DFT results

compound, symmetry, system, method, remark, result
hydroxylated (1̄11) surface of monoclinic HfO₂ with 2.3 terminal and 2.3 bridging OH groups per nm², -, "C atom (bonded to O and 2 C, and to O of the surface) of intact adsorbed acetylacetone (enol), adsorbed at an areal density of 0.76/nm²", r2SCAN ΔSCF on r2SCAN+rVV10 geometries, "its lab check passed, but had no case like this; at best metastable, as a reacted form is lower; a bond of the surface opens", "C 1s binding energy (referenced to the vacuum level of the adsorbate-free surface, calibrated to one measured line) 292.81 eV"
α-cristobalite SiO2(101) with 4.9 OCH3 per nm², -, "reaction OMe* + SiMe3(NMe2) → NMe2* + SiMe3(OMe) (SiMe3(NMe2) = (dimethylamino)trimethylsilane), 1.63 nm² cell, gas at 10 Pa", transition-state theory on optB88-vdW//r2SCAN+rVV10, "r2SCAN+rVV10 missed its lab check on sticking probabilities; a lower, reacted state exists", Arrhenius activation energy of the surface reaction starting from the adsorbed state at 250 °C 1.87 eV; log10 of the rate constant from the adsorbed state in s⁻¹ at 250 °C -9.2; log10(k_−1/s⁻¹) for the reverse step at 250 °C -8.9; log10 γ (γ = reaction probability per collision) at 250 °C -21.7
the gas-phase dissociation Co(MeCp) → Co + MeCp, -, -, CCSD(T)//ωB97X-D3(BJ), not checked against measurements, energy required to break the bond at T = 0 K 3.33 eV
rutile TiO₂, "P4₂/mnm, #136", In substitutional on Ti (In_Ti), r2SCAN with HSE06 band edges, a further charge may be stable; this method missed its lab check, upper limit of the stable charge-state range 0.00 e; lowest value of q among the stable charge states -1 e
reaction Ir(C2H4)2(acac)(g) + 16 H2O(g) → Ir(s) + 9 CO2(g) + 47/2 H2(g), -, acac: acetylacetonate, CCSD(T) with measured sublimation enthalpies, -, reaction enthalpy at 298 K 6.55 eV
the aqueous cleavage of the Si-N bond of Si(NHSiH3)3-NH2 (a cluster model of silicon nitride) by F⁻ with NH4⁺, -, "3 further explicit waters, etchant at 1 mol/L, its parts already together, associative path", LC-ωPBE-D3(BJ)/SMD//B3LYP-D4, this method missed its lab check; ωB97M-V's Si-N barriers are far below those from measured etch rates, maximum Gibbs energy rise from the reactants or any minimum to a later transition state at 25 °C 48.1 kJ/mol; log10 of the reaction rate per bond in 1/s from the Eyring equation at 25 °C with the preassociated etchant complex at 1 M 4.4
gas-phase dissociative ionization e⁻ + ZrCp2Cl2 → ZrCpCl2⁺ + Cp + 2 e⁻, -, -, r2SCAN-D4//ωB97X-D3(BJ), not checked against measurements, 0 K thermochemical threshold energy 10.43 eV
SiCl₂F₂ on the Si/Ti-terminated C54 TiSi₂(131) surface (a < b < c setting), -, -, rev-vdW-DF2, this method missed its lab check on binding energies, "harmonic ΔG_ads at 200 °C, 10 Pa 0.57 eV; harmonic ΔG_ads at 300 °C, 10 Pa 0.81 eV; harmonic ΔG_ads at 400 °C, 10 Pa 1.05 eV"
gas-phase insertion reaction of SiH₂ with NiCl₂ giving Ni(SiH₂Cl)Cl, -, -, ωB97X-D3(BJ), "a species has a lower, rearranged form; the bond is only partly broken in the product", molar reaction entropy Δ_rS at T = 298 K and p = 1 bar -151.0 J/(mol K); zero-point energy difference (products minus reactants) 16.8 kJ/mol
surface reaction MoNI₃(ads) + H(ads) → MoNI₂(ads) + HI(ads) on Mo/N-terminated β-Mo₂N(001), -, -, harmonic transition-state theory on rev-vdW-DF2, "this method missed its lab check on barriers; the program warned about an electronic state; the barrier may be far too high, as the path may not begin at the reactant's lowest pose; no saddle, and the path may rise further", "log10 of the forward rate constant in s⁻¹ at 200 °C, per site at unit coverages -21.3; log10 of the forward rate constant in s⁻¹ at 300 °C, per site at unit coverages -15.5; log10 of the forward rate constant in s⁻¹ at 400 °C, per site at unit coverages -11.5; log10 of the backward rate constant in site⁻¹ s⁻¹ at 300 °C and unit coverages 0.6"
gas-phase reaction BCl2(NEtMe) → BCl2 + NEtMe, -, -, a collision-limit estimate on ωB97M(2)//PBE0-D3(BJ), not checked against measurements, upper-limit estimate of log10(k_∞ / s⁻¹) at T = 200 °C -38.5; upper-limit estimate of log10(k_∞ / s⁻¹) at T = 300 °C -28.3; upper-limit estimate of log10(k_∞ / s⁻¹) at T = 400 °C -21.2
rupture of the Si–N linkage upon HF₂⁻ attack on Si(NH₂)₂F–NHSiH₃ (a molecular model of silicon nitride) in aqueous media, -, "6 extra explicit H2O, [etchant] = 1 M, associative pathway", ωB97M-V/SMD//B3LYP-D4, "this method missed its lab check; probably overstates the barrier, as another protonated group would leave first; ωB97M-V's Si-N barriers are far below those from measured etch rates", "gas-phase electronic contribution to the activation free energy at 25 °C 77.1 kJ/mol; solvation part of ΔG_act (continuum model, T = 25 °C) -6.7 kJ/mol; zero-point component ΔE_ZPE of the Gibbs activation energy at 25 °C -14.8 kJ/mol; thermal correction to ΔH‡ at 25 °C (ZPE not included) -2.5 kJ/mol; −TΔS‡ at 25 °C 4.4 kJ/mol"